Compound  Symmetry  Case  Functional  Result
Zr2CuSb3  P-4m2  -  r²SCAN  shear modulus 48 GPa; Young's modulus 123 GPa
MgTi₃Ni₄  R3̄m  -  r²SCAN  root-mean-square Fermi velocity 2.51 10⁵ m/s; plasma frequency along a 3.18 eV; plasma frequency along b 3.18 eV; plasma frequency along c 2.31 eV
Ruddlesden-Popper Ba₄Zr₃S₁₀  I4/mmm  -  r2SCAN+rVV10  formation energy -2.19 eV/atom
CaBiTaO₅  Pbca  -  HSE  formation energy -2.50 eV/atom
Ag2HgSiS4  I-42m  (001) surface  r2SCAN+rVV10  surface energy 0.45 J/m2
Ba₃Sc₄O₉  R3̄  -  HSE  calculated band gap 5.19 eV
Y₂MnFeO₆  P2₁/c  -  derived from displacements and Berry phases for the dielectric response (r2SCAN+U)  mean frequency of the polar vibrations 225 cm⁻¹
CsBaBr₃  R3c  -  PBEsol, with HSE06's band energies  momentum relaxation time of holes 1 fs; hole mobility along c, where the crystal is tetragonal, trigonal or hexagonal 0.0 cm²/(V s); hole mobility from full matrix elements, along the best axis 0.0 cm²/(V s); size of the Seebeck coefficient with 10¹⁸ holes per cm³, by that model 700 μV/K; holes' density-of-states mass on HSE06's bands 5.21 mₑ; electron mobility in the basal plane, where the crystal is tetragonal, trigonal or hexagonal 22 cm²/(V s)